Simulation summary

Task: estimate the B3LYP-D4/C-PCM result for the second transition state in the aqueous cleavage of the Si-N bond of Si(OH)2-NH in the ring Si(OH)2NH(SiH2NH)3 (a cluster model of silicon nitride) by HF2⁻ (3 further explicit waters, etchant at 1 mol/L, associative path; at this point: 2 H transfers).
Answer: Si-N distance (bond to the leaving group) 1.730 Å and magnitude of the imaginary frequency 963 cm-1

Task: estimate the optB88-vdW//rev-vdW-DF2 result for the reaction SiCl2* → SiCl* + Cl* on Co/Si-terminated CoSi(100) (remark: not checked against measurements).
Answer: reaction energy (each species adsorbed separately) -0.06 eV

Task: estimate the PBE0-D3(BJ)//ωB97X-D3(BJ) result for gaseous CHFClI (name: chlorofluoroiodomethane) (remark: not checked against measurements).
Answer: adiabatic electron affinity (the anion is in loosely held pieces) 1.40 eV

Q: What does HISS give for Ti_i in monoclinic HfO2 (spin state with total moment 0 μB for defect charge 0 and 1 μB for defect charge -1) (remark: the spin is unsure; a lower electronic state was found; from an extrapolated curve; such values missed their lab check)?
A: The relaxation energy (charge -1, from the geometry of charge 0) is 1.22 eV and the Huang Rhys factor (charge -1, from the geometry of charge 0) is 44.

Task: estimate the r²SCAN+rVV10 result for Mg and Ta co-doped wurtzite GaN (25% and 12.5% of cation sites, respectively) (zero stress, one Ga30Mg12Ta6N48 special quasirandom structure (SQS)) (remark: not checked against measurements).
Answer: longitudinal sound speed along c at open circuit 6.81 km/s

Q: What does r²SCAN+rVV10 give for the antipolar Pbca phase of ZrO2 with 12.5% cation-site Sc and 6.25% anion-site F substitution (zero stress, one Zr28Sc4O60F4 special quasirandom structure (SQS)) (remark: not checked against measurements)?
A: The energy relative to the polar Pca21 phase is -11.2 meV per formula unit.

Q: What does harmonic transition-state theory on r²SCAN+rVV10//rev-vdW-DF2 give for splitting of Mo(OH)Cl4* into co-products MoCl4* and OH* on the (111) face of molybdenum (remark: the same calculation in rev-vdW-DF2 missed its lab check on barriers; the path may rise further; only an estimate, as no saddle converged; further bonds break past the saddle)?
A: The log10 of the forward rate constant in s⁻¹ (200 °C) is 11.4, the log10 of the forward rate constant in s⁻¹ (300 °C) is 12.0, the log10 of the forward rate constant in s⁻¹ (400 °C) is 12.2 and the log10 of the backward rate constant in s⁻¹ (300 °C, per site at unit coverages) is 13.1.

Task: estimate the rev-vdW-DF2//r²SCAN+rVV10 result for the reaction O-[C5H15N2Si]* + MoO2Cl2 → O-MoOCl2(O[C5H15N2Si])* at a full inhibitor layer of tris(dimethylamino)(methyl)silane (bound by SiMe(NMe2)3 + H* → SiC5H15N2* + C2H7N; 1.4 per nm²), less one molecule per cell, on amorphous SiO2 with 4.1×10¹⁴ OH/cm² (surface cell area 1.45 nm²) (remark: not checked against measurements; one patch of a glass that a learned potential made; the slab has a lower form).
Answer: transition-state energy (relative to the separated reactants) 1.48 eV, activation barrier (from the adsorbed state) 2.15 eV and reaction energy (from the separated reactants to the adsorbed products) -0.03 eV

Task: estimate the DFT-PBEsol result for copper replacing tungsten at the pure screw (1/2)⟨111⟩ dislocation in W (Im-3m, #229) (b = 1/2⟨111⟩, line direction ⟨111⟩, defect spacing of 8.2 Å along the line).
Answer: distance from Cu to its nearest atom (in the bulk) 2.73 Å and Löwdin charge of Cu (in the bulk) 0.65 e

Task: estimate the LAK on r²SCAN geometries result for an In atom (bonded to 5 O; 2.90 Å from the defect) at interstitial H (charge -1; as a hydroxyl; nearest metals Ga at 2.4 Å, In at 2.7 Å, In at 2.9 Å, Zn at 2.9 Å and In at 3.1 Å) in amorphous In-Ga-Zn oxide (In:Ga:Zn = 2:1:1) (remark: such values missed their lab check, which had only other elements; a learned potential made the glass; the structure isn't a minimum in HSE06; it may ionize in a larger cell; metals trap two of the electrons, and in HSE06 such forms are almost never as stable as charge +1; includes a lasting rearrangement of the glass; the sign means little, as η is near 1).
Answer: quadrupole coupling C_Q of ¹¹⁵In -122 MHz

Task: estimate the HSE06-D3(BJ) on r²SCAN+rVV10 geometries result for the AbA CaC stacking configuration of the H-WSTe-on-WSe2 bilayer (S-W-Te, S facing WSe2) (registry given bottom first, anions in caps, strained to a shared lattice constant a) (remark: not checked against measurements).
Answer: electrostatic potential step (vacuum above minus below) 1530.0 mV

Q: What does ωB97M-V//PBE0-D3(BJ) give for the gas-phase reaction SiH3(NSi2H6) + NH3 → SiH3(NH2) + disilazane (NSi2H6: disilylamido) (remark: not checked against measurements)?
A: The reaction enthalpy at 298 K is 14.3 kJ/mol, the Gibbs energy of reaction at 298 K and 1 bar is 7 kJ/mol, the Gibbs energy of reaction at 500 K and 1 bar is 1 kJ/mol and the Gibbs energy of reaction at 700 K and 1 bar is -4 kJ/mol.

Q: What does PBE0-D3(BJ)//ωB97X-D3(BJ) give for the gas-phase dissociative electron attachment e⁻ + B(iPr)Cl2 → B(iPr)Cl⁻ + Cl (remark: not checked against measurements)?
A: The thermochemical threshold energy at 0 K is 4.63 eV.

Task: estimate the r²SCAN+rVV10 result for Sb_Zn in ZnTe.
Answer: Bader charge of the Sb atom (defect charge +2) 0.61 e, Bader charge of the Sb atom (defect charge +1) 0.61 e, Bader charge of the Sb atom (defect charge 0) 0.39 e, Bader charge of the Sb atom (defect charge -1) 0.25 e and Bader charge of the Sb atom (defect charge -2) -0.02 e

Q: What does PBEsol ΔSCF on r²SCAN+rVV10 geometries give for a surface Al atom (bonded to 6 Ni and 2 Al, and to C of the adsorbate; 0.2 Å above the adsorbate-free surface's top heavy atom) beside intact adsorbed CF3 on clean (110)-oriented NiAl surface (areal coverage of 1.08 per square nanometer) (remark: its lab check passed, but had no case like this; its calibration, in a metal, may not carry over; at best metastable, as a reacted form is lower)?
A: The core-level Al 2p3/2 binding energy (from the Fermi level, calibrated to one measured line) is 72.31 eV.

Q: What does ωB97X-D3(BJ) give for gaseous tBuI (name: tert-butyl iodide)?
A: The zero-point energy is 3.333 eV.

Q: What does a collision-limit estimate on PBE0-D3(BJ) give for the gas-phase reaction InCl2(NMe2) → InCl2 + NMe2 (remark: not checked against measurements)?
A: The log10 of an upper bound on the high-pressure rate constant in s⁻¹ (200 °C) is -4.2, the log10 of an upper bound on the high-pressure rate constant in s⁻¹ (300 °C) is 0.0 and the log10 of an upper bound on the high-pressure rate constant in s⁻¹ (400 °C) is 2.9.

Q: What does one-shot HSE06 on r²SCAN+rVV10 orbitals and geometries give for the 6-cation-layer free-standing (10-10) slab of hexagonal wurtzite AlN (P63mc) (2×1 surface unit cell, area 31 Å², NH3 adsorbed on both sides, 1 on each) (remark: not checked against measurements; sensitive to the arrangement of H; the k-mesh can miss a band edge)?
A: The electron affinity (from the bulk band edge, mean of both faces) is -0.53 eV.

Q: What does PBE0-D3(BJ)//ωB97X-D3(BJ) give for the gas-phase dissociation ZnEt(OMe) → ZnEt + OCH3 (remark: not checked against measurements)?
A: The bond dissociation energy at 0 K is 3.43 eV.

Q: What does HSE06 on r²SCAN geometries give for GaAs (F-43m) with Sn on 3.12% of the Ga sites (6.9×10²⁰ cm⁻³) (periodic array of neutral dopants, at the undoped r2SCAN lattice, no spin-orbit coupling) (remark: this method missed its lab check)?
A: The theoretical change in the band gap on doping (between the host-like band edges) is -0.053 eV.

Q: What does transition-state theory on r²SCAN+rVV10 give for the reaction [C4H9S]* + Ru(EtCp)2 → EtCp* + [C4H9S]Ru(EtCp) (Ru(EtCp)2 = bis(ethylcyclopentadienyl)ruthenium) at a full inhibitor layer of butanethiol (bound by BuSH + OH* → C4H9S* + H2O; 5.6 per nm²), less one molecule per cell, on Cu2O(100) with bridging OH at an areal density of 5.6/nm², standing in for copper's native oxide (10 Pa gas pressure, 1.43 nm² cell) (remark: not checked against measurements; a structure isn't fully relaxed; a surface atom is drawn up, over an unknown barrier; from a constrained structure, not a true saddle; with estimated vibrations)?
A: The Arrhenius activation energy of the reaction from the adsorbed state (250 °C) is 4.90 eV, the log10 of the prefactor of the reaction from the adsorbed state in s⁻¹ (250 °C) is 14.0, the log10 of the rate constant of the reaction from the adsorbed state in s⁻¹ (250 °C) is -33.1 and the log10 of the reaction probability per collision (250 °C) is -45.6.

Q: What does DFT-r2SCAN give for an unsupported 1.8-nm-thick nanosheet with (112) faces, made of TaAs (I4_1md, #109) (16 atomic layers thick, inequivalent surfaces, Ta termination on top) (remark: magnetic here, unlike the bulk, perhaps spuriously; functionals differ widely on its moments)?
A: The largest atomic magnetic moment is 0.57 μB, the lowest atomic magnetic moment (negative if opposed to the largest) is -0.02 μB and the net sum of the atomic magnetic moments (per 32-atom cell) is 2.30 μB.

Q: What does transition-state theory on optB88-vdW//r²SCAN+rVV10 (no better than guessing on published processes) give for the initial uptake of Mo(C6H6)2 with no inhibitor on amorphous WO3 (a proxy for native W oxide) versus amorphous SiO2 at OH surface densities of 4.1 and 4.1 nm⁻² respectively (10 Pa precursor partial pressure) (remark: r2SCAN+rVV10 missed its lab check on sticking probabilities; first steps on ideal surfaces, not a film's selectivity; one patch of a glass that a learned potential made; the limits are for a further step that takes 1 s or no time; the slab has a lower form; this approach missed its lab check on selectivity; uptake on SiO2 may be too low; uptake on oxidised W is rough)?
A: The lower limit of log10 of the uptake rate on oxidised W over that on SiO2 (150 °C) is 0.0, the lower limit of log10 of the uptake rate on oxidised W over that on SiO2 (250 °C) is 0.2, the lower limit of log10 of the uptake rate on oxidised W over that on SiO2 (350 °C) is 0.2, the upper limit of log10 of the uptake rate on oxidised W over that on SiO2 (150 °C) is 3.4, the upper limit of log10 of the uptake rate on oxidised W over that on SiO2 (250 °C) is 5.9 and the upper limit of log10 of the uptake rate on oxidised W over that on SiO2 (350 °C) is 7.3.

Q: What does r²SCAN+rVV10 give for rutile TiO2 with 2 Ti replaced by Mg and 4 by Ta in a supercell of 12 formula units (lowest arrangement found, stress-free, space group Cmmm, the ideal rutile cell's axes a ≤ b) (remark: this method missed its lab check; undoped rutile TiO2 comes out much too soft)?
A: The soft-mode frequency along a is 67 cm-1, the soft-mode frequency along b is 67 cm-1, the soft-mode frequency along c is 109 cm-1, the soft-mode share of the ionic permittivity along a is 0.46, the soft-mode share of the ionic permittivity along b is 0.46 and the soft-mode share of the ionic permittivity along c is 0.63.